DFT results

[SCAN0] BeCu2SiTeSe3 in Cm (remark: doubtful: it includes the strain energy of another functional's geometry): energy per atom referenced to the P1-ordered phase with 67% unlike pairs = 35.24 meV atom⁻¹
[SevenNet-0 (machine-learned potential)] SrAg2GeO4 in I222: lowest optical phonon frequency at Γ (imaginary shown as negative) = 51.87 1/cm
[LDA] C8H5FN2O6 in P-1 (remark: doubtful): hole conductivity effective mass (directional harmonic mean) = 8.022 mₑ
[r²SCAN] Co2NiCu5 in C2/m: mean density of states in a window of roughly ±0.2 eV centred on EF = 0.570 states/eV per atom, spin polarization near the Fermi level = -48.50 %, largest local magnetic moment (spin contribution) = 1.914 μB
[r²SCAN] Ir3Ni2GeSi4 in Amm2: average volume per atom = 14.1 A^3/atom
[GGA-PBEsol] BaAl2TiO6 in P4/mmm: me* = 0.92 mₑ
[LDA] Ag, +1.5% biaxial strain in the (110) plane: mean density of states in a window of roughly ±0.2 eV centred on EF = 0.273 states/eV per atom, mean magnitude of the group velocity on the Fermi surface = 13.94 10⁵ m/s
[PET-OMat-S (machine-learned potential)] LiLuO2 in I41/amd, +1.5% biaxial strain in the (110) plane: average volume per atom = 12.2 A^3/atom
[r²SCAN] orthorhombic BaTiO3, +1.8% shear strain between [001] and [010]: me* = 0.82 mₑ [experiment: unstrained BaTiO3 (P4mm): electron mass = 6.5 m_e]
[optB88-vdW] WMo3VC5 in Amm2: mean density of states in a window of roughly ±0.2 eV centred on EF = 0.398 states/eV per atom
[CHGNet 0.3.0+D3(BJ) (machine-learned potential)] CsRbOsO4 in I-4: average volume per atom = 27.4 A^3/atom
[r²SCAN] Al3Te4 in C2/m: average volume per atom = 26.7 A^3/atom
[r²SCAN] ordered AlP0.8Sb0.2 in R3m: unit-cell edge length a = 3.963 angstrom, cell parameter along the c axis = 48.75 angstrom, density = 2.860 g/cm^3, average nearest-neighbor distance = 2.392 angstrom
[GGA-PBEsol] CuTaVO6 in P-1, P-1 order with 67% unlike pairs (remark: not the ground state): net spin moment = 0.11 μB/atom
[GGA-PBEsol] SnMg2F6 in P-62m, +1% uniaxial strain along [0001], other dimensions held (remark: without LO-TO splitting): highest optical phonon frequency at Γ = 450 1/cm
[LDA] Ba2PbZr3O9 in C2, +3.6% biaxial strain in the (100) plane: me* = 0.69 mₑ